With r2SCAN+rVV10, we obtain for the cesium platinum selenide Cs2Pt3Se4 (#69) (at 300 K) a phonon frequency below which 50% of the heat is carried of 36 cm-1 and a phonon frequency below which 90% of the heat is carried of 89 cm-1.
Calculations on defect chalcopyrite MgGa2Se4 (at 300 K) with r2SCAN+rVV10 yield a phonon frequency below which 50% of the heat is carried of 40 cm-1 and a phonon frequency below which 90% of the heat is carried of 89 cm-1.
Calculations on the zinc manganese gallium selenide ZnMnGa4Se8 (#5) (at 300 K) with r2SCAN+rVV10 yield a phonon frequency below which 50% of the heat is carried of 37 cm-1 and a phonon frequency below which 90% of the heat is carried of 70 cm-1.
Calculations on the magnesium zinc selenide MgZn2Se3 (#9) (at 600 K) with r2SCAN yield a phonon frequency below which 50% of the heat is carried of 39 cm-1 and a phonon frequency below which 90% of the heat is carried of 90 cm-1.
With r2SCAN+rVV10, we obtain for Ba2 Ga1 S5 Sb1 (#62) (at 300 K) a phonon frequency below which 50% of the heat is carried of 31 cm-1 and a phonon frequency below which 90% of the heat is carried of 64 cm-1.
With r2SCAN, we obtain for In2 O5 Si1 (#58) (at 300 K) a phonon frequency below which 50% of the heat is carried of 55 cm-1 and a phonon frequency below which 90% of the heat is carried of 142 cm-1.
With r2SCAN+U, we obtain for the magnesium gallium vanadium oxide MgGaVO4 (#91) (at 300 K) a phonon frequency below which 50% of the heat is carried of 84 cm-1 and a phonon frequency below which 90% of the heat is carried of 161 cm-1.
Calculations on As2 In1 O8 Y1 (#119) (at 300 K) with r2SCAN yield a phonon frequency below which 50% of the heat is carried of 72 cm-1 and a phonon frequency below which 90% of the heat is carried of 192 cm-1.
With r2SCAN, we obtain for PbTi2O6 (C2/m) (at 600 K) a phonon frequency below which 50% of the heat is carried of 72 cm-1 and a phonon frequency below which 90% of the heat is carried of 449 cm-1.
With r2SCAN, we obtain for CuSnSbS4 (Imma) (at 300 K) a phonon frequency below which 50% of the heat is carried of 32 cm-1 and a phonon frequency below which 90% of the heat is carried of 106 cm-1.
With r2SCAN, we obtain for O9 P3 Pd1 (#2) (at 300 K) a phonon frequency below which 50% of the heat is carried of 52 cm-1 and a phonon frequency below which 90% of the heat is carried of 204 cm-1.
Calculations on the zinc ruthenium oxide ZnRu2O6 (#150) (at 300 K) with r2SCAN yield a phonon frequency below which 50% of the heat is carried of 66 cm-1 and a phonon frequency below which 90% of the heat is carried of 171 cm-1.
With r2SCAN+rVV10, we obtain for Cu2CrS4 (P-42m) (at 300 K) a phonon frequency below which 50% of the heat is carried of 49 cm-1 and a phonon frequency below which 90% of the heat is carried of 138 cm-1.
With r2SCAN, we obtain for C1 N2 O2 V2 (#164) (at 300 K) a phonon frequency below which 50% of the heat is carried of 137 cm-1 and a phonon frequency below which 90% of the heat is carried of 279 cm-1.
With r2SCAN, we obtain for ordered Cd0.8Zn0.2S (#160) (at 300 K) a phonon frequency below which 50% of the heat is carried of 36 cm-1 and a phonon frequency below which 90% of the heat is carried of 71 cm-1.
With r2SCAN, we obtain for ordered CaHf0.5Zr0.5N2 (#10) (at 300 K) a phonon frequency below which 50% of the heat is carried of 98 cm-1 and a phonon frequency below which 90% of the heat is carried of 304 cm-1.
Calculations on the strontium beryllium nitride SrBe2N2 (#140) (at 600 K) with r2SCAN yield a phonon frequency below which 50% of the heat is carried of 292 cm-1 and a phonon frequency below which 90% of the heat is carried of 584 cm-1.
Calculations on As1 Mn1 O8 Y2 (#119) (at 600 K) with r2SCAN+U yield a phonon frequency below which 50% of the heat is carried of 76 cm-1 and a phonon frequency below which 90% of the heat is carried of 199 cm-1.
Calculations on ordered Mg0.5Zn0.5Te (#156) (at 300 K) with r2SCAN+rVV10 yield a phonon frequency below which 50% of the heat is carried of 36 cm-1 and a phonon frequency below which 90% of the heat is carried of 72 cm-1.
Calculations on the rubidium cobalt selenide Rb2CoSe2 (#72) (at 300 K) with r2SCAN+rVV10 yield a phonon frequency below which 50% of the heat is carried of 33 cm-1 and a phonon frequency below which 90% of the heat is carried of 81 cm-1.
With r2SCAN, we obtain for the strontium zinc rhenium oxide Sr2ZnReO6 (#87) (at 300 K) a phonon frequency below which 50% of the heat is carried of 80 cm-1 and a phonon frequency below which 90% of the heat is carried of 458 cm-1.
With r2SCAN+rVV10, we obtain for the barium lutetium indium selenide Ba2LuInSe5 (#36) (at 600 K) a phonon frequency below which 50% of the heat is carried of 34 cm-1 and a phonon frequency below which 90% of the heat is carried of 88 cm-1.
With r2SCAN, we obtain for the calcium lanthanum silver fluoride Ca2LaAgF8 (#139) (at 300 K) a phonon frequency below which 50% of the heat is carried of 50 cm-1 and a phonon frequency below which 90% of the heat is carried of 215 cm-1.
Calculations on FeSi-type RuSi (P213) (at 600 K) with r2SCAN yield a phonon frequency below which 50% of the heat is carried of 83 cm-1 and a phonon frequency below which 90% of the heat is carried of 211 cm-1.
With r2SCAN, we obtain for GdCu2O4 (C2/c) (at 600 K) a phonon frequency below which 50% of the heat is carried of 64 cm-1 and a phonon frequency below which 90% of the heat is carried of 166 cm-1.
With r2SCAN, we obtain for the niobium silicide Nb5Si3 (#140) (at 600 K) a phonon frequency below which 50% of the heat is carried of 98 cm-1 and a phonon frequency below which 90% of the heat is carried of 175 cm-1.
Calculations on LiInRh4O8 (F-43m) (at 600 K) with r2SCAN yield a phonon frequency below which 50% of the heat is carried of 71 cm-1 and a phonon frequency below which 90% of the heat is carried of 207 cm-1.
With r2SCAN, we obtain for the bismuth indium oxide BiInO3 (#62) (at 300 K) a phonon frequency below which 50% of the heat is carried of 44 cm-1 and a phonon frequency below which 90% of the heat is carried of 195 cm-1.
With r2SCAN+rVV10, we obtain for intermetallic NaLi2AcBi2 (#164) (at 300 K) a phonon frequency below which 50% of the heat is carried of 37 cm-1 and a phonon frequency below which 90% of the heat is carried of 66 cm-1.
With r2SCAN, we obtain for the bismuth iridium sulfide BiIrS (#198) (at 600 K) a phonon frequency below which 50% of the heat is carried of 57 cm-1 and a phonon frequency below which 90% of the heat is carried of 91 cm-1.
Calculations on Ba1 Ge1 O6 Te1 (#188) (at 600 K) with r2SCAN yield a phonon frequency below which 50% of the heat is carried of 67 cm-1 and a phonon frequency below which 90% of the heat is carried of 275 cm-1.
With r2SCAN+U+rVV10, we obtain for Cs3W2Cl9 (P63/mmc) (at 300 K) a phonon frequency below which 50% of the heat is carried of 23 cm-1 and a phonon frequency below which 90% of the heat is carried of 43 cm-1.